Calculations on GaAl₂P₂Sb(100) surface [#119] (10.0 Å slab) with PBEsol yield an EA of 4.58 eV.
Calculations on ScHf4Rh5 [P4/mmm] with PBEsol yield a mean atomic volume of 16.8 A^3/atom.
Calculations on a neutral arsenic vacancy (VAs) in La₄GeAsS₂ [#10] (supercell size: 32 atoms, reference: pure elements) with PBEsol yield a ΔEf of 3.67 eV.
Calculations on LaYNiCu [#216] with MS1 yield an electronic DOS in a window of about ±0.2 eV centered on the Fermi energy of 0.723 states/eV per atom and a mean Fermi speed of 4.257 10⁵ m/s.
Calculations on a (001) surface slab of RhSb (≈10 Å thick, Sb → Ge substitution at the outermost Sb sites) with HSE06 yield a calculated bandgap of 0.00 eV.
With HSE06, we obtain for Cl substituting for F (next to 1 Sn) in Rb2PbSnF6 [R3] (1 in 24) a calculated width of the largest electronic gap close to EF of 4.721 eV and a calculated gap between the highest occupied and lowest unoccupied levels of 4.721 eV.
Calculations on BaSrCa2Sn2 [Pmn21] with HSE06 yield a mean atomic volume of 36.8 A^3/atom.
With PBEsol, we obtain for BaSr₂RhO₅(010) surface [#71] (5.9 Å slab) an electronic DOS in a window of about ±0.2 eV centered on the Fermi energy of 0.481 states/eV per atom, a near-EF spin polarization of -45.31 % and a highest spin magnetic moment among all atomic sites of 0.396 μB.
Calculations on arsenic substituting for nickel (AsNi) in hexagonal perovskite BaNiO₃ (substituted fraction x = 1/6) with PBEsol+DMFT yield a highest long-lived on-site d-electron moment in the paramagnetic (PM) phase of 0.524 μB and an instantaneous d-shell moment (maximum over sites) of 1.236 μB.
Calculations on a (110) surface slab of Sc₂PtPd (thickness: approx. 9 Å) with HISS+SOC yield an electron work function of 3.71 eV.
With PBEsol, we obtain for a (110) film of Pd4AuCu (about 12 Å thick, with Li for the outermost Au) an electron work function of 4.72 eV.
Calculations on Ta₂NbWRu₂(100) surface [#65] (8.9 Å slab) with r2SCAN+rVV10 yield an electronic DOS in a window of about ±0.2 eV centered on the Fermi energy of 0.759 states/eV per atom.
With r2SCAN, we obtain for carbon substituting for silicon (CSi) (next to 8 Mo and 2 Si) in Mo₅Si₃ [#15] (substituted fraction x = 1/12) an electronic DOS in a window of about ±0.4 eV centered on the Fermi energy of 0.648 states/eV per atom.
Calculations on AuIn8 [I4/mmm] with PBEsol yield a min. optical phonon freq. at Γ (imag. as negative) of 22.91 cm-1.
Calculations on a neutral silicon antisite on the iron site (SiFe) in MnFeSi₂ [#4] (supercell size: 32 atoms, reference: pure elements) with SevenNet-l3i5 (machine-learned potential) yield a ΔEf of 1.00 eV.
With PBEsol, we obtain for PbS(112̄0) surface [#194] (8.1 Å slab) an average nearest-neighbor distance of 2.752 Å, a z_max − z_min of the slab's atomic positions of 5.948 Å and a minimum distance between any two atoms of 2.741 Å.
Calculations on ordered Sr₀.₃₇₅Ca₀.₆₂₅ [#65] with LDA yield an electronic DOS in a window of about ±0.4 eV centered on the Fermi energy of 1.339 states/eV per atom.
Calculations on Nb substituting for As in Ge2As2Te5 [P-3m1] (1 in 8) with r2SCAN+rVV10 yield a total magnetization of the cell of 2 μB and a highest spin magnetic moment among all atomic sites of 1.389 μB.
Calculations on Ti₃MoCo₂ [#123] with LDA yield an electronic DOS in a window of about ±0.2 eV centered on the Fermi energy of 0.898 states/eV per atom.
Calculations on a neutral Al vacancy in TiVAl2 [I4/mmm] (36-atom cell, from the pure elements) with r2SCAN+rVV10 (remark: doubtful) yield a ΔEf of 3.17 eV.
Calculations on Ru₄Ir₅ [#139] with PET-OMAD-S (machine-learned potential) yield a min. optical phonon freq. at Γ (imag. as negative) of 125.3 cm-1.
With r2SCAN, we obtain for L10 VRh(110) surface (21.0 Å slab) an electron work function of 4.60 eV.
Calculations on a neutral O interstitial in UPS [P4/nmm] (24-atom cell) with HSE06 yield an electronic DOS in a window of about ±0.4 eV centered on the Fermi energy of 0.293 states/eV per atom, a near-EF spin polarization of 31.73 %, a total magnetization of the cell of 18.43 μB and a highest spin magnetic moment among all atomic sites of 2.322 μB.
With HSE06, we obtain for magnesium substituting for indium (MgIn) in CoPdAu₂In [#156] (substituted fraction x = 1/6) an electronic DOS in a window of about ±0.4 eV centered on the Fermi energy of 0.353 states/eV per atom, a total magnetization of the cell of 0.015 μB and a highest spin magnetic moment among all atomic sites of 2.152 μB.